At the rev-vdW-DF2 level, the reaction Ru(C6H6)(chd)* → Ru(C6H6)* + chd* on Ru(10-15) (chd: 1,3-cyclohexadiene) (remark: the barrier may be too low, as DFT didn't follow the whole path; DFT didn't follow the whole path) shows a length of the breaking Ru-C bond in the transition state of 2.94 Å, a magnitude of the TS imaginary frequency with the slab atoms held fixed of 65 1/cm, a net Bader charge of the adsorbate at the transition state of -0.80 e and a ZPE(TS) − ZPE(reactant state) of -0.08 eV.